r2SCAN meta-GGA run on V2O3F3 in P1, triclinic, W atom occupying a vanadium lattice site (site 1 of 4), sublattice concentration 1/12 finished: net spin moment of the cell = 7 μB, largest spin moment on one atom = 0.782 μB
r2SCAN meta-GGA run on PtPd14Cu in Amm2 finished: lattice constant a = 9.037 Å, lattice constant b = 5.518 Å, lattice constant c = 9.482 Å
SCAN run on Cs2KRbMg2Cd2Sb4 in Fmm2 finished: volume = 35 Å³/atom
HSE06 hybrid DFT run on θ-tantalum mononitride in P-6m2, hexagonal finished: density of states within about 0.4 eV of the Fermi level = 0.025 states/eV per atom, shear modulus (Hill average) = 276.5 GPa, Young's modulus (Hill average) = 665.2 GPa, elastic constant C11 = 720.0 GPa, elastic constant C12 = 215.0 GPa, elastic constant C13 = 146.3 GPa; vs measured: TaN (hcp): Young's modulus 575.6 GPa
HSE06 hybrid DFT run on In3AlO6 in P-6m2, hexagonal, (11-20) slab, slab thickness = 6.8 Å finished: calculated band gap = 2.6 eV
HSEsol run on In3Al3N2As4 in P3m1, neutral In vacancy (next to 4 As), 36-atom cell finished: density of states within about 0.4 eV of the Fermi level = 0.174 states/eV per atom
r2SCAN meta-GGA run on MgScNi4 in F-43m, cubic, neutral Sc antisite on the Ni site, 24 atoms/cell finished: density of states within about 0.4 eV of the Fermi level = 0.674 states/eV per atom
HSE06 hybrid DFT run on Ca5ZnO6 in C2/m, monoclinic, (0 1 0) slab, slab thickness = 10.0 Å finished: calculated smallest direct gap = 3.146 eV
SevenNet-l3i5 (machine-learned potential) run on Al5P4As in Cm, monoclinic, neutral F in an interstitial position, 50 atoms per supercell, pure elements as reference finished: formation energy = -2.8 eV
optB88-vdW run on Na4AuCoO5 in Cmcm, orthorhombic, neutral vacant O site (3-fold site), 44 atoms/cell finished: net spin moment of the cell = 12 μB, largest spin moment on one atom = 2.767 μB
rev-vdW-DF2 run on Bi3SbS2Se2Te2 in Pm, monoclinic finished: energy of mixing from Sb2SSeTe and Bi2SSeTe in the Pm structure = 0.656 meV/atom
r2SCAN meta-GGA run on Ta4Mo3Ir in Pmmm, orthorhombic, Hf atom occupying a Ta lattice site (next to 4 Ir and 4 Mo), x_Hf = 25% finished: lattice constant a = 3.223 Å, lattice constant b = 4.543 Å, lattice constant c = 9.161 Å, mean distance from the doped site to its 8 nearest neighbours = 2.802 Å, change in volume per atom = 1.725 %
HSE06 hybrid DFT run on SrCaNI in P-6m2, hexagonal, Br atom occupying an I lattice site (next to 6 Ca), sublattice concentration 1/8 (remark: doubtful: it includes the strain energy of another functional's geometry) finished: substitution energy = -0.7 eV
r2SCAN meta-GGA run on YScInAl in F-43m, neutral Sc vacancy, 32-atom cell, from the pure elements finished: formation energy = 1.5 eV
DFT (PBEsol) run on Ba4SiGe in R-3m, rhombohedral, neutral vacant Ba site (next to 1 Ge and 3 Si), 24 atoms per supercell, pure elements as reference finished: formation energy = 1.9 eV
r2SCAN meta-GGA run on TiCoCuSn in F-43m, cubic, Bi atom occupying a Sn lattice site, sublattice concentration 1/8 finished: lattice constant a = 6.127 Å, mean distance from the doped site to its 8 nearest neighbours = 2.717 Å, change in volume per atom = 1.509 %
HISS run on V2Rh9Al in P4/mmm, tetragonal, neutral Rh antisite on the vanadium site, 48 atoms/cell finished: density of states within about 0.4 eV of the Fermi level = 0.494 states/eV per atom
HSE06 hybrid DFT run on Sc7Te in Cmcm, orthorhombic, S atom occupying a Te lattice site, sublattice concentration 1/4 finished: density of states within about 0.4 eV of the Fermi level = 0.851 states/eV per atom
HSE06 hybrid DFT run on MnFeCoPd in P4mm, (110) surface, 3.8 Å film finished: calculated band gap = 0.0 eV
DFT (PBEsol) run on Ge6SSeTe4 in Pm, monoclinic, Cu atom occupying a Ge lattice site (next to 1 S and 5 Te), sublattice concentration 1/24 finished: substitution energy = 0.4 eV
HSE06 hybrid DFT run on ZrReSe4 in C2/m, sheet, 1 layer finished: calculated band gap = 0.0 eV
DFT (PBEsol) run on Co2AgS4 in I4_1/amd, tetragonal, B atom occupying a S lattice site, sublattice concentration 1/16 finished: lattice constant a = 6.699 Å, lattice constant c = 9.666 Å, mean distance from the doped site to its 4 nearest neighbours = 2.058 Å, change in volume per atom = -1.763 %
vdW-DF-cx run on MgNbZn2 in P4/mmm, tetragonal, neutral vacant Zn site, 32 atoms/cell finished: density of states within about 0.4 eV of the Fermi level = 0.369 states/eV per atom
HSE06 hybrid DFT run on MoSi2-type Ti2Pd, (1 0 1) slab, slab thickness = 14.7 Å finished: calculated band gap = 0.0 eV